DFT results

Task: estimate the r2SCAN+rVV10 result for an unsupported (0001) nanosheet of 7 cation layers taken from the wurtzite polymorph of ZnO (P6_3mc) (2×2 supercell, 2 × (OH⁻ on the +P face, H⁺ on the −P face), 1 Ca_Zn per 36 Å² cell in the outermost +P cation layer) (remark: this method missed its lab check).
Answer: segregation energy of Ca from the film's middle, negative if favorable -1.249 eV per Ca

Q: What does r2SCAN on r2SCAN+rVV10 geometries give for an unsupported (-111) nanosheet comprising 6 cationic layers of m-Hf0.5Zr0.5O2 (P21/c) (alternating Hf/Zr cation planes, unpassivated, 1 Ca_Hf + 1 V_O per 44 Å² surface cell, dopants in the subsurface (second) cation layer) (remark: the same calculation in r2SCAN+rVV10 missed its lab check; includes a move of the O vacancy to the surface)?
A: The segregation energy of Ca from the film's middle, negative if favorable is -0.913 eV per Ca.